Simulation summary

## CuAlTeSe in Cc
Boltzmann equation in r2SCAN results
share of the lattice thermal conductivity that is tunnelling between modes at 300 K by the Boltzmann equation in r2SCAN: 1.27 %
ratio of the best direction's lattice thermal conductivity to the worst's at 300 K by the Boltzmann equation in r2SCAN: 1.17
lattice thermal conductivity in its worst direction at 300 K by the Boltzmann equation in r2SCAN: 6.10 W/(m K)
mean width of the phonons, as a share of their frequency, at 300 K by the Boltzmann equation in r2SCAN: 1.55 %
mean lattice thermal conductivity in r2SCAN at 300 K: 6.57 W/(m K)